With r2SCAN+rVV10, we obtain for Ag2GeSe4Si in #31 a mean Bader effective charge Q_B of Ag of 0.35 e, a mean Bader effective charge Q_B of Ge of 0.75 e, a mean Bader effective charge Q_B of Si of 2.15 e and a mean Bader effective charge Q_B of Se of -0.90 e.
With DFT (r2SCAN), we obtain for ZrIrAs in Imm2 a mean Bader effective charge Q_B of Zr of 1.74 e, a mean Bader effective charge Q_B of Ir of -1.23 e and a mean Bader effective charge Q_B of As of -0.52 e.
With DFT (r2SCAN), we obtain for CdO2Zn in #156 a mean Bader effective charge Q_B of Cd of 1.19 e, a mean Bader effective charge Q_B of Zn of 1.28 e and a mean Bader effective charge Q_B of O of -1.24 e.
Calculations on Ir2TiY2 in #15 with DFT (r2SCAN) yield a mean Bader effective charge Q_B of Y of 1.64 e, a mean Bader effective charge Q_B of Ti of 1.05 e and a mean Bader effective charge Q_B of Ir of -2.17 e.